DFT results

Q: What does GGA-PBE give for Zn substituting for Ga (site 2 of 4) in Ga2AlN2P (Cm) (1 in 8)?
A: The energy of substitution is 0.40 eV.

Q: What does GGA-PBE give for Al substituting for In (site 2 of 2) in InGa2N3 (P3m1) (1 in 6)?
A: The energy of substitution is -3.53 eV.

Q: What does optB88-vdW give for Zr substituting for Ti in 1T-TiSe2 (P-3m1) (1 in 9) (remark: doubtful: it includes the strain energy of another functional's geometry)?
A: The energy of substitution is -0.64 eV.

Task: estimate the SevenNet-0 (machine-learned potential) result for Sn-site Ta in Ge1 O8 Si2 Sn1 (#6) (site fraction 1/4).
Answer: energy of substitution -3.90 eV

Q: What does GGA-PBE give for Ta-site vanadium in Ge1 Si1 Ta1 (#153) (site fraction 1/9)?
A: The energy of substitution is 0.23 eV.

Q: What does PBE+D3(BJ) give for S-site P in In4 S1 Se1 Te2 (#156) (site fraction 1/4)?
A: The energy of substitution is 1.56 eV.

Task: estimate the SevenNet-l3i5 (machine-learned potential) result for N-site S in As2 In3 N1 (#156) (site fraction 1/4).
Answer: energy of substitution -2.61 eV

Q: What does PET-OMAD-S (machine-learned potential) give for Ag-site Cd in Heusler LiAg<sub>2</sub>Sn (site fraction 1/16)?
A: The energy of substitution is 0.21 eV.

Q: What does PET-MAD-S 1.6 (machine-learned potential) give for Al-site Sn in Al1 B1 Mo1 (#15) (site fraction 1/10)?
A: The energy of substitution is 1.88 eV.

Task: estimate the r²SCAN result for Br-site S in Br1 Na4 P1 (#166) (site fraction 1/4) (remark: doubtful: it includes the strain energy of another functional's geometry).
Answer: energy of substitution 0.42 eV

Q: What does PET-OMat-S (machine-learned potential) give for Sr-site Y in cubic strontium titanium oxide (site fraction 1/8)?
A: The energy of substitution is -0.36 eV.

Q: What does GGA-PBEsol give for Cl-site Se in cubic antiperovskite Na<sub>3</sub>OCl (site fraction 1/8)?
A: The energy of substitution is 2.48 eV.

Q: What does rSCAN give for Si-site Ge (10-fold site) in Co1 Ni1 Si4 (#166) (site fraction 1/16) (remark: doubtful: it includes the strain energy of another functional's geometry)?
A: The energy of substitution is 0.77 eV.

Task: estimate the r²SCAN result for W substituting for Ta in TiTaAl4 (Amm2) (1 in 6) (remark: doubtful: it includes the strain energy of another functional's geometry).
Answer: energy of substitution 0.90 eV

Q: What does PET-MAD-S 1.6 (machine-learned potential) give for S-site Br in Cd1 S1 Se1 Te2 Zn3 (#8) (site fraction 1/4)?
A: The energy of substitution is 0.50 eV.

Task: estimate the r2SCAN+SOC result for Au substituting for Zn in ZnSnAs2 (P-4m2) (1 in 8) (remark: doubtful: it includes the strain energy of another functional's geometry).
Answer: energy of substitution 1.30 eV